According to r2SCAN+rVV10, the reaction O-H* + (O)2SiH2* → (O)3SiH* + H2 (later ligand exchange; following O-H* + SiH2Cl2 → O-SiH2Cl* + HCl and then O-H* + O-SiH2Cl* → (O)2SiH2* + HCl; the grafted Si is bonded to two O of the surface) on hydroxylated α-Al2O3(0001), with 15.3 bridging OH per nm² (1.37 nm² cell) has a length of the newly formed Si–O bond in the product of 1.64 Å.
According to ωB97M-V//ωB97X-D3(BJ), the gas-phase dissociative electron attachment e⁻ + GeF(hmds) → GeF⁻ + hmds (hmds: bis(trimethylsilyl)amido) (remark: not checked against measurements) has a thermodynamic threshold (T = 0 K) of 3.13 eV.
According to r2SCAN on HSE06 geometries, Li on the Zn site complexed with a Zn-on-Ga antisite in InGaZnO4 (space group P2/m) (Ga and Zn ordered in rows, charge -1, spin 1/2, about C1 symmetry, nucleus: O with 1 Li at 1.95 Å and 2 Zn at 1.97 to 2.01 Å, with the most spin) (remark: in a test radical the isotropic part was over 25% off the all-electron value) has a ¹⁷O A_iso of -101 MHz and an A_dip(¹⁷O) (A∥ = A_iso + 2A_dip) of -121 MHz.
At the LC-ωPBE-D3(BJ)/SMD//B3LYP-D4 level, the aqueous cleavage of the Si-Ge bond of Si(OH)-Ge at a corner of a ten-atom cage cut from silicon and capped with H, as on a (111) face, with Si elsewhere (a cluster model of SiGe) by OH⁻ (3 further explicit waters, etchant at 1 mol/L, an alternative to the lowest path found, associative path) (remark: this method missed its lab check; ωB97M-V's barriers for Ge and SiGe are far above those from measured etch rates) shows an effective activation Gibbs energy at 25 °C (maximum rise above the lowest preceding minimum, reactants included) of 65.8 kJ/mol.
At the HSE06 on r2SCAN geometries level, an O atom (bonded to 3 In; 2.57 Å from the defect) at an O vacancy holding one H (charge -1; as H on metal; the missing O was bonded to 4 In; nearest metals In at 2.0 Å, In at 2.2 Å, In at 2.3 Å, In at 2.4 Å and Zn at 3.3 Å) in non-crystalline In-Zn oxide of metal composition In:Zn = 5:1 (remark: such values missed their lab check; a learned potential made the glass; it may ionize in a larger cell; metals trap two of the electrons, and in HSE06 such forms are almost never as stable as charge +1) shows an electric quadrupole coupling constant C_Q of the O-17 nucleus of 2.19 MHz.
At the r2SCAN ΔSCF on r2SCAN+rVV10 geometries level, a C atom (in C5H5MgO3; bonded to H and 2 C; C-C 1.36 to 1.46 Å) of the adsorbed product of the step O-Mg(C5H5)* + O3 → O-Mg(C5H5O3)* (earlier: MgCp2 binds at O-H and loses Cp as CpH) on hydroxyl-terminated MgO(111) with 13.1 bridging OH groups per square nanometer (adsorbed at a surface density of 1.09 × 10¹⁴ per cm²) (remark: not checked against measurements; the product may have lower forms) shows a C 1s binding energy shift relative to C bonded to H, 2 C and Mg in gas-phase MgCp2 of -2.16 eV, an initial-state C 1s core-level binding-energy shift (reference: C bonded to H, 2 C and Mg in gaseous MgCp2) of -1.41 eV and a ΔBE_final(C 1s) vs. C bonded to H, 2 C and Mg in gas-phase Mg(C5H5)2 of -0.75 eV.
At the HSE06 ΔSCF on r2SCAN+rVV10 geometries level, a surface O atom (bonded to Hf, and to Hf of the adsorbate; 0.6 Å above the adsorbate-free surface's top heavy atom) beside the adsorbed product of the step Hf(NMe2)3* → Hf(NMe2)2* + NMe2* (earlier: Hf(NMe2)4 dissociates at its bond to NMe2) on bare monoclinic HfO2(-111) (coverage 0.76 per nm²) (remark: its lab check passed, but had no case like this; the product may have lower forms) shows an O 1s core ionization energy (relative to the vacuum level of the surface with no adsorbate, calibrated using one experimental peak) of 534.81 eV and a ΔBE(O 1s) vs. the substrate peak of -0.67 eV.
At the LDA level, Lu-doped antipolar orthorhombic Pbca ZrO2 with 6.25% Lu on the cation sites and 1.56% charge-compensating O vacancies on the O sites (εxx = εyy = +2% referred to the polar phase's (001) plane, this phase's own lowest-energy orientation, one SQS realization, Zr30Lu2O63) (remark: not checked against measurements) shows a computed band gap Eg (counting any defect levels) of 3.34 eV.
At the HSE06-D3(BJ)//r2SCAN+rVV10 level, the reaction O-Ta(NtBu)(NEtMe)2* + H2O → O-Ta(NtBu)(NEtMe)(OH)* + HNEtMe (co-reactant's ligand exchange; following O-H* + Ta(NtBu)(NEtMe)3 → O-Ta(NtBu)(NEtMe)2* + HNEtMe; the grafted Ta is bonded to one O of the surface) on hydroxylated α-cristobalite SiO2(101) (single silanols, 4.9 OH/nm²) (simulation cell of area 1.63 nm²) (remark: not checked against measurements; the reference surface relaxed to a lower form) shows a reactant Ead (negative for exothermic adsorption) of -0.70 eV, an energy of the separated products relative to the separated reactants of 0.22 eV, an E(separated products) − E(separated reactants) at the best site found of -0.40 eV, a reaction energy ΔEr before product desorption, referenced to the separated reactants of -0.60 eV and a desorption energy E_des of the gaseous product of 0.82 eV.
According to optB88-vdW//rev-vdW-DF2, the reaction H2* → 2 H* on Si-terminated NiSi2(111) precovered with 7.8 Cl per nm² (A = 1.15 nm²) (remark: not checked against measurements) has a reaction energy with each species adsorbed separately of 0.41 eV.
At the DD-r2SCAN level, Sn on the La site in hexagonal La2O3 (space group P-3m1) (total magnetic moment 1 μB for q = 0 and 0 μB for q = -1) (remark: one charge is never the lowest (negative U); the host also self-traps holes; such values missed their lab check) shows an Eem^vert (h⁺ capture, initial q = -1) of 1.93 eV and a vertical excitation energy from the VBM to the defect level, initial charge state 0 of 4.56 eV.
At the r2SCAN level, Pd solute at the Σ9(114)[1-10] STGB in fcc Cu (one impurity atom per 1.08 nm²) (remark: only its sign was checked against measurements) shows a Δ(2γ_int) per solute atom in the Rice-Wang model, solute at its most stable site on either fracture surface (negative = embrittling) of 0.07 eV and a ΔW_sep per unit area with the solute on its preferred fracture surface, at the most stable site of 0.01 J/m^2.
At the r2SCAN level, P substituting for Nb in amorphous NbN (sample mean, one value per site) (remark: not checked against measurements; a learned potential made the glass; only 2 sites gave a value; sites were chosen for an easy hop of the host's atom) shows a binding energy of the solute–V_Nb pair at neighbouring sites (positive = bound) of -0.08 eV and a relative activation energy for vacancy hopping vs Nb (barrier difference less binding) of -0.26 eV.
At the r2SCAN level, an O atom (bonded to 3 Ga; 3.07 Å from the defect) at interstitial H (charge -1; as a hydroxyl; nearest metals Ga at 2.3 Å, Ga at 2.7 Å, Ga at 2.7 Å, Ga at 2.7 Å and In at 2.8 Å) in non-crystalline In-Ga oxide of metal composition In:Ga = 1:5 (remark: such values missed their lab check; a learned potential made the glass; metals trap two of the electrons, and in HSE06 such forms are almost never as stable as charge +1; includes a lasting rearrangement of the glass) shows an electric quadrupole coupling constant C_Q of the O-17 nucleus of 5.35 MHz and an EFG asymmetry parameter η of 0.81.
At the r2SCAN+rVV10 level, a surface Ta atom (bonded to 10 Ta, and to 2 Cl of the adsorbate; 0.1 Å above the adsorbate-free surface's top heavy atom) beside the adsorbed product of the step HfCl4 → HfCl3* + Cl* on bare Ta(110) surface (adsorbed at a surface density of 0.81 × 10¹⁴ per cm²) (remark: the product may have lower forms) shows a minimum Ta–Ta bond length of 2.83 Å, a Ta-Ta bond length (max) of 3.36 Å, a minimum Ta–Cl bond distance to the adsorbed species of 2.65 Å and a Ta-Cl bond length to adsorbate (max) of 2.66 Å.
According to DD-r2SCAN, a N interstitial in monoclinic ZrO2 (space group P2_1/c) (spin-polarized, total moment 0 μB at charge state +1 and 1 μB at charge state 0, not the lowest-energy structure but a metastable one at charge state +1) (remark: a lower electronic state was found; one charge is never the lowest (negative U); one vibration describes it poorly; from an extrapolated curve; such barriers missed their lab check, and real ones can be far lower) has a classical barrier to electron trapping by the defect in charge state +1, from configuration-coordinate curves of 0.19 eV.